Relaxed structures from a DFT study of Ni at the coincidence interface of Mo(110) with Si-terminated 3C-SiC(111)

They can include metastable forms and reference structures, such as a clean host or a free molecule. Learned potentials proposed many of the starting structures, and made any amorphous part.

A slab (C40Mo69NiSi40, net moment 9.8 μB), relaxed in r2SCAN with the first 32 atoms held:
150
Lattice="-2.7286 7.7175 0 -10.9142 0 0 0 0 34.14" pbc="T T F"
Si -5.492 0.038 13.994
Si -0.035 0.038 13.994
Si -10.912 3.148 14.042
Si -5.455 3.148 14.042
Si -8.202 4.701 14.045
Si -2.745 4.701 14.045
Si -10.917 6.227 13.978
Si -5.46 6.227 13.978
Si -8.182 1.572 14.055
Si -2.725 1.572 14.055
C -7.278 0.025 14.513
C -1.821 0.025 14.513
C -10.006 4.699 14.537
C -4.549 4.699 14.537
C -12.711 6.24 14.628
C -7.254 6.24 14.628
C -7.26 3.145 14.731
C -1.803 3.145 14.731
C -10.028 1.592 14.758
C -4.571 1.592 14.758
Mo -12.339 5.031 16.548
Mo -6.882 5.031 16.548
Mo -11.343 2.441 16.65
Mo -8.581 2.448 16.601
Mo -5.886 2.441 16.65
Mo -3.124 2.448 16.601
Mo -13.046 7.61 16.584
Mo -10.358 7.602 16.65
Mo -7.589 7.61 16.584
Mo -4.901 7.602 16.65
Mo -9.587 5.02 16.657
Mo -4.13 5.02 16.657
Si -5.51 0.048 6.498
Si -0.052 0.048 6.498
Si -8.241 1.59 6.499
Si -2.784 1.59 6.499
Si -10.969 3.135 6.499
Si -5.512 3.135 6.499
Si -8.239 4.677 6.498
Si -2.781 4.678 6.498
Si -10.966 6.221 6.497
Si -5.509 6.221 6.497
C -7.32 0.047 7.096
C -1.863 0.047 7.096
C -10.052 1.593 7.099
C -4.595 1.593 7.099
C -7.324 3.133 7.098
C -1.866 3.133 7.098
C -10.049 4.678 7.096
C -4.592 4.678 7.096
C -12.777 6.222 7.095
C -7.319 6.222 7.095
Si -7.312 0.047 8.998
Si -1.855 0.047 8.998
Si -10.045 1.594 9.001
Si -4.588 1.594 9.001
Si -7.317 3.133 8.999
Si -1.86 3.133 9
Si -10.041 4.678 8.998
Si -4.584 4.678 8.998
Si -12.767 6.221 8.997
Si -7.31 6.221 8.997
C -9.122 0.054 9.605
C -3.665 0.054 9.605
C -6.402 1.59 9.618
C -0.944 1.59 9.618
C -9.128 3.137 9.62
C -3.671 3.137 9.62
C -11.853 4.672 9.606
C -6.396 4.672 9.606
C -9.118 6.221 9.61
C -3.661 6.221 9.61
Si -3.655 0.05 11.498
Si -9.112 0.05 11.498
Si -6.395 1.593 11.516
Si -0.938 1.593 11.516
Si -9.121 3.14 11.52
Si -3.664 3.14 11.52
Si -11.844 4.675 11.501
Si -6.387 4.675 11.501
Si -9.115 6.217 11.507
Si -3.658 6.217 11.507
C -10.914 0.053 12.11
C -5.457 0.052 12.11
C -8.213 1.604 12.143
C -2.756 1.604 12.143
C -10.937 3.124 12.138
C -5.48 3.124 12.138
C -8.185 4.675 12.131
C -2.728 4.674 12.131
C -10.934 6.219 12.081
C -5.477 6.219 12.081
Mo -9.5 1.157 18.834
Mo -6.766 1.175 18.795
Mo -4.046 1.156 18.835
Mo -1.305 1.173 18.795
Mo -10.444 3.722 18.786
Mo -7.71 3.743 18.822
Mo -4.99 3.722 18.78
Mo -2.252 3.741 18.821
Mo -11.352 6.293 18.822
Mo -8.597 6.309 18.838
Mo -5.897 6.297 18.824
Mo -3.135 6.309 18.837
Mo -11.343 2.443 21.038
Mo -8.611 2.442 21.036
Mo -5.88 2.446 21.039
Mo -3.154 2.446 21.017
Mo -12.237 5.01 21.044
Mo -6.785 5.012 21.029
Mo -4.059 5.026 21.046
Mo -13.152 7.589 21.033
Mo -7.71 7.594 21.038
Mo -9.524 5.028 21.053
Mo -10.429 7.583 21.066
Mo -4.973 7.583 21.056
Mo -6.802 1.131 23.286
Mo -4.072 1.143 23.268
Mo -9.53 1.155 23.276
Mo -1.335 1.157 23.253
Mo -10.428 3.734 23.284
Mo -7.71 3.725 23.262
Mo -4.971 3.728 23.25
Mo -2.235 3.736 23.273
Mo -11.344 6.311 23.29
Mo -8.609 6.291 23.276
Mo -5.897 6.309 23.255
Mo -3.147 6.293 23.261
Mo -5.871 2.473 25.436
Mo -11.338 2.443 25.497
Mo -8.582 2.43 25.499
Mo -3.155 2.42 25.516
Mo -9.538 5.007 25.503
Mo -6.833 5.029 25.497
Mo -4.07 5.019 25.482
Mo -10.437 7.531 25.507
Mo -13.143 7.585 25.528
Mo -4.978 7.572 25.485
Mo -12.27 5.013 25.556
Mo -7.741 7.603 25.554
Ni -6.821 1.39 27.368
Mo -7.71 3.787 27.548
Mo -4.021 1.133 27.57
Mo -1.332 1.116 27.648
Mo -9.609 1.243 27.602
Mo -10.391 3.584 27.577
Mo -5.055 3.713 27.571
Mo -2.314 3.668 27.576
Mo -5.778 6.255 27.626
Mo -3.275 6.308 27.629

A slab (C40Mo70NiSi40, net moment 9.8 μB), relaxed in r2SCAN with the first 32 atoms held:
151
Lattice="-2.7286 7.7175 0 -10.9142 0 0 0 0 34.14" pbc="T T F"
Si -5.492 0.038 13.994
Si -0.035 0.038 13.994
Si -10.912 3.148 14.042
Si -5.455 3.148 14.042
Si -8.202 4.701 14.045
Si -2.745 4.701 14.045
Si -10.917 6.227 13.978
Si -5.46 6.227 13.978
Si -8.182 1.572 14.055
Si -2.725 1.572 14.055
C -7.278 0.025 14.513
C -1.821 0.025 14.513
C -10.006 4.699 14.537
C -4.549 4.699 14.537
C -12.711 6.24 14.628
C -7.254 6.24 14.628
C -7.26 3.145 14.731
C -1.803 3.145 14.731
C -10.028 1.592 14.758
C -4.571 1.592 14.758
Mo -12.339 5.031 16.548
Mo -6.882 5.031 16.548
Mo -11.343 2.441 16.65
Mo -8.581 2.448 16.601
Mo -5.886 2.441 16.65
Mo -3.124 2.448 16.601
Mo -13.046 7.61 16.584
Mo -10.358 7.602 16.65
Mo -7.589 7.61 16.584
Mo -4.901 7.602 16.65
Mo -9.587 5.02 16.657
Mo -4.13 5.02 16.657
Ni -7.314 6.223 5.105
Si -5.501 0.036 6.498
Si -0.052 0.047 6.495
Si -8.241 1.591 6.494
Si -2.787 1.589 6.493
Si -10.97 3.134 6.496
Si -5.515 3.136 6.49
Si -8.23 4.692 6.497
Si -2.781 4.678 6.495
Si -10.964 6.221 6.489
Si -5.526 6.222 6.497
C -7.316 0.049 7.083
C -1.864 0.044 7.085
C -10.052 1.592 7.094
C -4.598 1.592 7.089
C -7.327 3.136 7.087
C -1.867 3.132 7.093
C -10.045 4.676 7.084
C -4.593 4.681 7.084
C -12.774 6.221 7.092
C -7.321 6.222 7.203
Si -7.309 0.046 8.991
Si -1.857 0.046 8.992
Si -10.044 1.594 8.997
Si -4.588 1.592 8.995
Si -7.317 3.136 8.994
Si -1.86 3.133 8.995
Si -10.038 4.679 8.993
Si -4.586 4.679 8.992
Si -12.766 6.221 8.993
Si -7.309 6.222 9.041
C -9.12 0.053 9.6
C -3.662 0.059 9.618
C -6.401 1.591 9.613
C -0.945 1.589 9.613
C -9.128 3.137 9.616
C -3.672 3.137 9.614
C -11.851 4.671 9.602
C -6.392 4.667 9.618
C -9.123 6.221 9.622
C -3.661 6.221 9.607
Si -9.111 0.05 11.495
Si -3.652 0.054 11.504
Si -6.394 1.593 11.513
Si -0.937 1.593 11.513
Si -9.12 3.14 11.518
Si -3.664 3.14 11.517
Si -11.844 4.674 11.498
Si -6.384 4.671 11.507
Si -9.119 6.217 11.512
Si -3.658 6.217 11.504
C -10.914 0.053 12.109
C -5.457 0.053 12.112
C -8.213 1.604 12.141
C -2.754 1.607 12.145
C -10.936 3.124 12.137
C -5.478 3.121 12.141
C -8.185 4.674 12.133
C -2.728 4.674 12.129
C -10.937 6.219 12.084
C -5.476 6.219 12.083
Mo -9.496 1.161 18.833
Mo -6.761 1.18 18.796
Mo -4.041 1.16 18.834
Mo -1.302 1.178 18.792
Mo -10.442 3.726 18.786
Mo -7.706 3.747 18.821
Mo -4.986 3.728 18.783
Mo -2.249 3.746 18.822
Mo -11.346 6.3 18.824
Mo -8.592 6.314 18.837
Mo -5.893 6.3 18.827
Mo -3.131 6.313 18.839
Mo -11.334 2.453 21.038
Mo -8.604 2.452 21.036
Mo -5.872 2.452 21.038
Mo -3.147 2.452 21.014
Mo -12.23 5.017 21.046
Mo -6.783 5.024 21.03
Mo -13.149 7.595 21.026
Mo -7.703 7.602 21.042
Mo -9.512 5.037 21.053
Mo -4.053 5.03 21.052
Mo -10.423 7.586 21.06
Mo -4.968 7.594 21.059
Mo -9.514 1.167 23.275
Mo -6.786 1.151 23.275
Mo -4.065 1.158 23.276
Mo -1.328 1.169 23.25
Mo -7.694 3.738 23.274
Mo -4.963 3.735 23.255
Mo -2.229 3.748 23.274
Mo -10.42 3.753 23.279
Mo -11.332 6.321 23.286
Mo -8.604 6.301 23.288
Mo -5.883 6.314 23.254
Mo -3.139 6.308 23.256
Mo -5.891 2.447 25.495
Mo -11.316 2.46 25.495
Mo -8.603 2.452 25.471
Mo -3.146 2.452 25.511
Mo -12.246 5.037 25.541
Mo -9.524 5.03 25.524
Mo -6.797 5.031 25.505
Mo -4.065 5.029 25.479
Mo -13.139 7.592 25.504
Mo -10.413 7.593 25.524
Mo -7.691 7.586 25.541
Mo -4.958 7.594 25.48
Mo -1.293 1.123 27.631
Mo -9.601 1.229 27.612
Mo -4.001 1.187 27.568
Mo -6.818 1.299 27.571
Mo -10.393 3.605 27.568
Mo -7.604 3.675 27.613
Mo -2.293 3.719 27.569
Mo -5.002 3.781 27.63
Mo -5.765 6.291 27.634
Mo -3.258 6.333 27.634
